Computed values

With r²SCAN+DMFT at 600 K with a fixed double counting, we obtain for cubic TaMn$_{3}$ (Fm$\bar{3}$m, #225) (double counting: fixed, bands: r2scan, kelvin: 600, wavelength: 5000) a paramagnet's gap in DMFT's optics of 0.0 eV, a reflectance at 5000 nm by DMFT of 87 %, an absorption coefficient at 5000 nm by DMFT of 34.2 per μm, a weight of the conductivity under 0.5 eV by DMFT, as a share of the bands' of 79 %, a solar absorptance of a flat surface by DMFT of 35.9 % and a daylight transmittance of a metal's 10 nm film by DMFT of 19 %.
Calculations on tetragonal CuMg$_{2}$InSe$_{4}$ (I$\bar{4}$2m, #121) with hybrid DFT (HSE06) yield a computed least direct gap of 1.86 eV.
Calculations on the (011) face of orthorhombic Ca$_{4}$Cu$_{3}$Mn$_{2}$O$_{4}$S$_{4}$ (Ibam, #72) with DFT (r2SCAN) yield a surface energy of 0.90 J/m2.
With the Bethe-Salpeter equation for an X-ray absorption spectrum (on r²SCAN's bands), we obtain for trigonal tungsten hexaazide (P$\bar{3}$, #147) (remark: at one of N's 6 sites) a cross-section at the first peak of the N K edge by the Bethe-Salpeter equation of 5.82 Mb.